Simulation summary

r2SCAN+U run on potassium chromite (No. 194) finished: mean Bader basin volume (K) = 15.3 Å³, mean Bader basin volume (Cr) = 8.1 Å³, mean Bader basin volume (O) = 12.2 Å³
r2SCAN+rVV10 run on Rb2UTe4 (I4/mmm) finished: mean Bader basin volume (Rb) = 32.1 Å³, mean Bader basin volume (U) = 20.8 Å³, mean Bader basin volume (Te) = 53.6 Å³
DFT-r2SCAN run on Cs4SrU3O12 (cesium strontium uranium oxide) (No. 229) finished: mean Bader basin volume (Cs) = 29.2 Å³, mean Bader basin volume (Sr) = 17.0 Å³, mean Bader basin volume (U) = 14.5 Å³, mean Bader basin volume (O) = 14.6 Å³
r2SCAN+rVV10 run on Hf(H2PO4)(PO4)·2H2O (P21) finished: mean Bader basin volume (Hf) = 9.8 Å³, mean Bader basin volume (H) = 1.8 Å³, mean Bader basin volume (P) = 2.7 Å³, mean Bader basin volume (O) = 17.4 Å³
DFT-r2SCAN run on Ta2MoB2 (P4/mbm) finished: mean Bader basin volume (Ta) = 12.4 Å³, mean Bader basin volume (Mo) = 14.9 Å³, mean Bader basin volume (B) = 10.4 Å³
DFT-r2SCAN run on intermetallic TiTaPd (No. 129) finished: mean Bader basin volume (Ti) = 12.5 Å³, mean Bader basin volume (Ta) = 16.7 Å³, mean Bader basin volume (Pd) = 19.2 Å³
r2SCAN+U run on Ba2 Ca1 Co1 F14 Fe2 (No. 15) finished: mean Bader basin volume (Ba) = 23.5 Å³, mean Bader basin volume (Ca) = 11.3 Å³, mean Bader basin volume (Co) = 9.3 Å³, mean Bader basin volume (Fe) = 7.2 Å³, mean Bader basin volume (F) = 13.6 Å³
DFT-r2SCAN run on Sr3Pt2Ge4 (strontium platinum germanide) (No. 12) finished: mean Bader basin volume (Sr) = 19.5 Å³, mean Bader basin volume (Pt) = 30.7 Å³, mean Bader basin volume (Ge) = 25.3 Å³
DFT-r2SCAN run on intermetallic Sr3Mg6In5 (No. 71) finished: mean Bader basin volume (Sr) = 21.8 Å³, mean Bader basin volume (Mg) = 10.8 Å³, mean Bader basin volume (In) = 50.5 Å³
DFT-r2SCAN run on Ge2 O7 Sc1 Y1 (No. 5) finished: mean Bader basin volume (Y) = 13.0 Å³, mean Bader basin volume (Sc) = 8.7 Å³, mean Bader basin volume (Ge) = 7.6 Å³, mean Bader basin volume (O) = 15.3 Å³
r2SCAN+rVV10 run on Rb4AgCl6 (rubidium silver chloride) (No. 128) finished: mean Bader basin volume (Rb) = 26.7 Å³, mean Bader basin volume (Ag) = 17.3 Å³, mean Bader basin volume (Cl) = 33.4 Å³
r2SCAN+rVV10 run on C15H8BrCl2FO (Pc) finished: mean Bader basin volume (C) = 10.3 Å³, mean Bader basin volume (H) = 6.6 Å³, mean Bader basin volume (O) = 18.5 Å³, mean Bader basin volume (Br) = 34.0 Å³, mean Bader basin volume (Cl) = 29.8 Å³, mean Bader basin volume (F) = 16.4 Å³